DFT results

slab model of the monoclinic ZrO2 (-111) surface (P21/c, free-standing, 3 cation layers), in-plane lattice relaxed, with areas as cut, bare; PBEsol on r2SCAN+rVV10 geometries (remark: not checked against measurements); surface energy γ (mean of both faces): 1.02 J/m2; E_rel (reference: bulk monoclinic P21/c): 470.0 meV per cation; absolute electrostatic potential energy difference between the vacuum regions on either side of the slab: 0.00 eV
free-standing (110) slab of polar orthorhombic (Pca21) Hf0.5Zr0.5O2 with 8 cation layers, polar axis c, Hf and Zr in alternate planes, 2×1 cell, bare; LDA on r2SCAN+rVV10 geometries (remark: not checked against measurements); surface energy γ (mean of both faces): 1.78 J/m2; E_rel (reference: bulk monoclinic P21/c): 556.1 meV per cation; energy of the parent bulk crystal relative to the bulk monoclinic (P21/c) phase: 43.9 meV per cation; absolute electrostatic potential energy difference between the vacuum regions on either side of the slab: 0.01 eV
unsupported 2-cation-layer HfO2 (110) slab cleaved from the centrosymmetric orthorhombic Pbcn phase, indexed on a 4.9 × 5.7 × 5.2 Å cell, bare; HSE06 on r2SCAN+rVV10 geometries (remark: not checked against measurements); surface energy γ (mean of both faces): 1.38 J/m2; E_rel (reference: bulk monoclinic P21/c): 910.5 meV per cation; energy of the parent bulk crystal relative to the bulk monoclinic (P21/c) phase: 65.5 meV per cation; absolute electrostatic potential energy difference between the vacuum regions on either side of the slab: 0.00 eV